DFT results

Ba₃B₆O₁₁F₂ (space group P2₁, no. 4), (001)-oriented surface, BaO-terminated, with BO beneath | r2SCAN | outer atoms move out from slab middle (O): -0.17 Å | outer atoms move out from slab middle (Ba): -0.20 Å
NiSO₄ (space group Cmcm, no. 63), (110)-oriented surface, terminated by a half-occupied layer of Ni, with O beneath | r²SCAN+U | outer atoms move out from slab middle (Ni): -1.08 Å
orthorhombic CaSnO₃, (100)-oriented surface, terminated by 2 O, with Ca beneath | r2SCAN | outer atoms move out from slab middle (O): -0.19 Å
Ti₂O₃ (space group Immm, no. 71), (011)-oriented surface, O-terminated, with Ti, O and Ti beneath | r²SCAN+U | outer atoms move out from slab middle (O): -0.10 Å
SrCu₂Sb₂ (space group P4/nmm, no. 129), (112)-oriented surface, CuSb-terminated, with Sr₂Cu₂Sb₂ beneath | r2SCAN | outer atoms move out from slab middle (Cu): -0.39 Å | outer atoms move out from slab middle (Sb): 0.01 Å
YAlO₃ perovskite, (110)-oriented surface, O-terminated, with a half-occupied layer of O and Y beneath | r2SCAN | outer atoms move out from slab middle (O): -0.15 Å
ordered Ba₀.₅Ca₀.₅CrO₄ (space group P3̄m1, no. 164), (101̄2)-oriented surface, O-terminated, with CrO₃ beneath | r2SCAN | outer atoms move out from slab middle (O): -0.34 Å
TiP2 (space group Pnma), (210) surface, ending in half a plane of P over P | r2SCAN | outer atoms move out from slab middle (P): -0.03 Å
rhombohedral CuFeO₂, (011̄5)-oriented surface, terminated by a half-occupied layer of Cu, with O beneath | r²SCAN+U | outer atoms move out from slab middle (Cu): -0.71 Å
Tl3PS4 (space group Pnma), (001) surface, ending in Tl over S, 2 S (out of PS2), P (out of PS2) and 2 Tl | r²SCAN+rVV10 | outer atoms move out from slab middle (Tl): -0.11 Å
Sm3Os (space group Pnma), (001) surface, ending in 2 Sm over Sm | r2SCAN | outer atoms move out from slab middle (Sm): -0.04 Å
SrGa₄O₇ (space group C2/c, no. 15), (110)-oriented surface, GaO-terminated, with O beneath | r2SCAN | outer atoms move out from slab middle (Ga): -0.50 Å | outer atoms move out from slab middle (O): 0.01 Å
3R-AgRhO₂, (101̄1)-oriented surface, terminated by a half-occupied layer of Ag, with O beneath | r2SCAN | outer atoms move out from slab middle (Ag): -0.41 Å
SrCuScTe2S (space group Cmcm), (130) surface, ending in Cu over SrS | r2SCAN | outer atoms move out from slab middle (Cu): -0.75 Å
BaLaCuTe₃ (space group Pnma, no. 62), (101)-oriented surface, Cu-terminated, with Te and Te beneath | r²SCAN+rVV10 | outer atoms move out from slab middle (Cu): -0.65 Å
Ba₄In₆O₁₃ (space group Iba2, no. 45), (010)-oriented surface, InO-terminated, with O beneath | r2SCAN | outer atoms move out from slab middle (O): -0.08 Å | outer atoms move out from slab middle (In): -0.22 Å
Fe₃AlC (space group R3̄m, no. 166), (112̄0)-oriented surface, terminated by a half-occupied layer of Fe, with FeAlC beneath | r2SCAN | outer atoms move out from slab middle (Fe): -0.21 Å
TbCo₃B₂ (space group P6/mmm, no. 191), (112̄0)-oriented surface, terminated by a half-occupied layer of Co, with TbCoB₂ beneath | r2SCAN | outer atoms move out from slab middle (Co): -0.05 Å
α-P₃N₅ (space group C2/c, no. 15), (100)-oriented surface, N-terminated, with PN beneath | r2SCAN | outer atoms move out from slab middle (N): -0.23 Å
ordered W₀.₅Mo₀.₅S₂ (space group P3̄m1, no. 164), (0001)-oriented surface, S-terminated, with W, S, S and Mo beneath | r²SCAN+rVV10 | outer atoms move out from slab middle (S): 0.00 Å
GdCd₂ (space group P6/mmm, no. 191), (101̄1)-oriented surface, Cd-terminated, with Gd beneath | r2SCAN | outer atoms move out from slab middle (Cd): -0.22 Å
LaPd₂O₄ (space group I4₁/a, no. 88), (001)-oriented surface, terminated by a half-occupied layer of La, with 2 O beneath | r2SCAN | outer atoms move out from slab middle (La): -0.26 Å
EuCuAs (space group P63/mmc), (10-12) surface, ending in CuAs over 2 Eu | r2SCAN | outer atoms move out from slab middle (Cu): -0.24 Å | outer atoms move out from slab middle (As): -0.14 Å
CsHSO4 (space group P21/c), (010) surface, ending in half a plane of O over O | r2SCAN | outer atoms move out from slab middle (O): 0.00 Å